First-principles data

We ran r²SCAN+D3(BJ) on MgMn$_2$O$_8$ (space group P-3m1) and found that its cell length a is 5.552 Å, its lattice parameter c is 5.527 Å, its D$_{calc}$ is 2.951 g/cm3, its mean distance to the closest neighbouring atom is 1.629 Å and its average interlayer spacing is 5.527 Å.
When SrCaNb$_2$O$_6$ (space group I-42m) is calculated with MACE-MPA-0 (machine-learned potential), the average volume per atom is 13.1 Å3/atom.
When a Cs$_2$MnF$_2$Cl$_4$(100) slab (space group I4/mmm) (6.9 Å film) is calculated with DFT-PBEsol, the E$_{vac}$ − E$_{CBM}$ is 5.03 eV.
When HfMnCu4Ga2 (space group P4/mmm) is calculated with GAM, the magnetic moment is 0.51 μ_B/atom.
We ran OFR2 on Hf$_2$Nb$_2$C$_3$ (space group C2/m) (remark: doubtful: it includes the strain energy of another functional's geometry) and found that its formation enthalpy is -0.90 eV/atom.
When BaSnS$_3$ (space group Pnma) is calculated with HSEsol, the median energy of optical excitations is 6.109 eV.
We ran r²SCAN+rVV10 on a neutral missing nickel atom (site 1 of 4) in TaFe$_2$Ni$_9$ (space group P4/mmm) (48-atom cell) and found that its N(E) within ~0.4 eV of E$_F$ is 0.573 states/eV per atom, its DOS spin polarization near E$_F$ is -48.51 %, its total magnetization of the cell is 41.14 μB and its largest on-site spin moment is 3.296 μB.
We ran PET-OMAD-S (machine-learned potential) on CsLiMgS$_2$ (space group I-4m2) (remark: without LO-TO splitting) and found that its highest phonon wavenumber at q = 0 (without LO–TO splitting) is 402 cm⁻¹.